Simulation summary

crystal	symmetry	theory	result
HfNbIr6	P4/mmm	r2SCAN meta-GGA	maximum ρλ over the transport axes 11.2 ×10⁻¹⁶ Ω m²
Na5InO4	Pbca	r2SCAN shifted to the HSE06 gap	n(0) 1.69; clamped-ion dielectric permittivity ε(∞) 2.85; refractive index at 589 nm 1.75; optical anisotropy Δn in the long-wavelength limit 0.016; double refraction for 589 nm light 0.016; V-number 13
CrPSe3S	C2/m	r2SCAN+rVV10	avg. spin mag. moment per Cr (own + induced) 3 μ_B
HfGeS3	Pnma	r2SCAN+rVV10 shifted to the HSE06 gap	n(0) 2.78; clamped-ion dielectric permittivity ε(∞) 7.71; refractive index at 589 nm 3.11; optical anisotropy Δn in the long-wavelength limit 0.186; double refraction for 589 nm light 0.294; direct absorption onset at α = 1 μm⁻¹ 1.92 eV